- N on Si's site near the interface of SiO2 on the polar faces of 4H-SiC, 0.6 Å into the 4H-SiC from interface 2, the C face, (000-1), of 4H-SiC against SiO2, at a site bonded to 4 C: HSE06 hybrid DFT (remark: one site in one model; one charge is only metastable; includes a wider rearrangement of the stack; its depth differs with its charge; this method missed its lab check) transition level above valence band of 4H-SiC (+3/+2) -1.39 eV, transition level below conduction band of 4H-SiC (+3/+2) 4.53 eV, transition level above valence band of amorphous SiO2 (+3/+2) 0.96 eV, transition level below conduction band of amorphous SiO2 (+3/+2) 6.51 eV, transition level above valence band of 4H-SiC (+2/+1) -0.74 eV, transition level below conduction band of 4H-SiC (+2/+1) 3.87 eV